Calculated properties

At the r2SCAN+rVV10 level, a sheet of CaOBr shows an IP of 7.77 eV.

At the rev-vdW-DF2 level, the (100) surface of In2AlN2As [Imm2] (5.5 Å film) shows an IP of 5.32 eV.

According to PBEsol+D3, a (100)-oriented surface of BaS3 (barium trisulfide) [Aea2] (thickness t = 10.3 Å) has an IP of 3.96 eV.

At the DFT-r2SCAN level, a (010)-oriented surface of CaYCuTe3 [P2_1/m] (thickness t = 8.4 Å) shows an IP of 4.95 eV.